Simulation summary

| Crystal | Symmetry | Case | Theory | Remark | Result |
|---|---|---|---|---|---|
| monoclinic ZrO2 | P21/c, no. 14 | substitutional germanium impurity at the zirconium site next to a substitutional fluorine impurity at the oxygen site, charge 0, spin 1/2, on the O site with 3 Zr at a mean 2.09 Å, about C1 symmetry, nucleus: O with 3 Zr at 2.12 to 2.24 Å and 1 Ge at 2.23 Å, 2.23 Å from the atom with the most spin | PBEsol on HSE06 geometries | this charge is never the stable one | isotropic ¹⁷O hyperfine constant A_iso -71.7 MHz; ¹⁷O anisotropic hfi parameter (A∥ − a)/2 -14.3 MHz; eQV_zz/h at the ¹⁷O nucleus -1.83 MHz; spin-up minus spin-down electron count in the atom's Voronoi cell 0.103 electrons |
| HfSiO4 | I41/amd | Si on Hf's site next to Si on Hf's site, charge +3, spin 3/2, about C1 symmetry, nucleus: O with 1 Si at 1.71 Å and 1 Hf at 2.33 Å, 3.05 Å from the atom with the most spin | DD-PBE0 on HSE06 geometries | - | isotropic ¹⁷O hyperfine constant A_iso -17.9 MHz; ¹⁷O anisotropic hfi parameter (A∥ − a)/2 -43.4 MHz; eQV_zz/h at the ¹⁷O nucleus -14.4 MHz; spin-up minus spin-down electron count in the atom's Voronoi cell 0.895 electrons |
| α-Al2O3 | R-3c | F on O's site next to Ga on Al's site, charge 0, spin 1/2, about C1 symmetry, nucleus: O with 3 Al at 1.81 to 1.93 Å and 1 Ga at 2.25 Å, 2.25 Å from the atom with the most spin | PBEsol on HSE06 geometries | this charge is never the stable one | isotropic ¹⁷O hyperfine constant A_iso -73.9 MHz; ¹⁷O anisotropic hfi parameter (A∥ − a)/2 -9.26 MHz; eQV_zz/h at the ¹⁷O nucleus 2.22 MHz; spin-up minus spin-down electron count in the atom's Voronoi cell 0.067 electrons |
| ordered Hf0.5Zr0.5O2 | Pc, no. 7 | hydrogen interstitial next to a substitutional tungsten impurity at the hafnium site, polar orthorhombic phase, Hf and Zr in alternate (001) planes, charge +1, spin 1, about C1 symmetry, nucleus: O with 1 W at 2.07 Å, 2 Zr at 2.15 to 2.28 Å and 1 Hf at 2.23 Å, 2.07 Å from the atom with the most spin | r2SCAN on HSE06 geometries | in a test radical the isotropic part was over 25% off the all-electron value | isotropic ¹⁷O hyperfine constant A_iso -2.75 MHz; ¹⁷O anisotropic hfi parameter (A∥ − a)/2 2.01 MHz |